When the reaction Hf(NMe2)4 → Hf(NMe2)3* + NMe2* (Hf(NMe2)4 = tetrakis(dimethylamido)hafnium) at a full inhibitor layer of aniline (bound by aniline → C6H6N* + H*; 4.5 per nm²), less one molecule per cell, on bare C54-TiSi2(001) (1.57 nm² cell) is calculated with rev-vdW-DF2//r2SCAN+rVV10 (remark: not checked against measurements; other bonds change too; the slab has a lower form), the energy of the transition state with respect to the separated reactants is 1.02 eV, the energy barrier with respect to the adsorbed state is 1.81 eV, the increase in TS energy caused by the inhibitor, relative to the uninhibited surface, each at its best site is 3.64 eV and the reaction energy with the products still adsorbed, referenced to the separated reactants is 0.20 eV.

We ran ωB97M-V/SMD//B3LYP-D4 with 12 explicit outer waters on [SnF(OH)2]⁻ dissolved in water (trigonal pyramidal, singlet) and found that its total charge on the outer waters from IAO population analysis is -0.39 e.

When the elementary step IrF2* + H* → IrF* + HF* on Ir(111) is calculated with r2SCAN+rVV10//rev-vdW-DF2 (remark: this method puts whole depositions too far uphill), the surface reaction energy ΔE, each adsorbate in its own cell is -0.14 eV.

We ran RPBE on r2SCAN+rVV10 geometries on one Pt atom on free-standing pristine monolayer 1T-HfS2 (remark: the same calculation in r2SCAN+rVV10 missed its lab check; may not be converged) and found that its saddle-point energy for permeation relative to the free atom is -1.31 eV.

When Mg2Cu (Fddd) ((100) top surface, current along [010], single crystal with fully diffuse surfaces, with a the shortest axis and c the longest) is calculated with r2SCAN + a Boltzmann size-effect model (remark: not checked against measurements; its bulk resistivity comes from a calculation that missed its lab check), the square-wire resistivity at 295 K and 5 nm linewidth is 37.5 uOhm cm, the square-wire resistivity at 295 K and 10 nm linewidth is 22.0 uOhm cm and the square-wire resistivity at 295 K and 20 nm linewidth is 14.1 uOhm cm.

When an O atom (bonded to 1 In and 2 Ga; 3.50 Å from the defect) at interstitial H (charge -1; as H on metal; nearest metals Ga at 1.6 Å, Ga at 2.0 Å, Ga at 2.4 Å, In at 3.1 Å and Ga at 3.2 Å) in amorphous In-Ga oxide (In:Ga = 1:5) is calculated with LAK on r2SCAN geometries (remark: such values missed their lab check; a learned potential made the glass; usually not the lowest form at this charge), the C_Q(¹⁷O) is 5.65 MHz.

When a C atom (bonded to 3 H and Al) of intact adsorbed AlMe2Cl on bare Rh(111) slab (coverage 1.01 per nm²) is calculated with r2SCAN+rVV10 (remark: partly dissociated, with a bond stretched by over 18%; at best metastable, as a reacted form is lower), the bond length d(C-H) is 1.09 angstrom, the bond length d(C-Al) is 1.95 angstrom and the z coordinate relative to the highest non-hydrogen atom of the slab without adsorbate is 3.7 angstrom.

When the band of the bend of OH bonded to Si (2 modes per cell) at the reacting site before the step O-HfCl3* + H2O → O-HfCl2(OH)* + HCl (earlier: HfCl4 binds at O-H and loses Cl as HCl) on low-cristobalite SiO2(101) (single-silanol coverage: 4.9 nm⁻²) (1.6 nm² cell) is calculated with PBEsol (remark: such values missed their lab check in r2SCAN+rVV10; less sure, as it couples to atoms that were held), the intensity-weighted mean harmonic frequency is 845 1/cm.